- rutile titanium(IV) oxide: LDA+U bulk modulus B 244 GPa [experiment: bulk modulus = 222 GPa (rutile, 298 K)]
- wurtzite InSb (space group P63mc): DFT (PBE) bulk modulus B 36 GPa [experiment: InSb (zincblende, F-43m): bulk modulus = 47 GPa]
- wurtzite indium mononitride: DFT (PBE) bulk modulus B 124 GPa [experiment: bulk modulus = 139 GPa (wurtzite, X-ray)]
- GeTiW (space group #12): MACE-MPA-0 (machine-learned potential) (remark: doubtful) bulk modulus B 181 GPa
- CsI3Tl (space group #221): SevenNet-0 (machine-learned potential) bulk modulus B 11 GPa
- MgO (space group P42/mnm): DFT (PBEsol) bulk modulus B 114 GPa [experiment: MgO (phase not stated): bulk modulus = 156 GPa (isothermal, Murnaghan fit to 94.1 GPa, diamond anvil compression)]
- face-centered cubic cobalt metal: DFT (PBE) bulk modulus B 212 GPa [experiment: bulk modulus = 187 GPa (fcc)]
- cubic perovskite PbCrO3 (space group Pm-3m), on the lattice of PbTiO3: PET-OMat-S (machine-learned potential) bulk modulus B 111 GPa [experiment: PbCrO3 (cubic perovskite, low-pressure phase, Pm-3m): bulk modulus = 59 GPa (298 K, equation-of-state fit with pressure derivative fixed at 4, high-pressure XRD)]
- BaGeHfO6Sr (space group #216): MACE-MPA-0 (machine-learned potential) bulk modulus B 159 GPa
- Al2As3In (space group #119): DFT (PBEsol) bulk modulus B 66 GPa
- As2B5P2Sb (space group #44): GFN1-xTB (tight binding) bulk modulus B 152 GPa
- I3P3Sc8 (space group #12): SevenNet-0 (machine-learned potential) bulk modulus B 59 GPa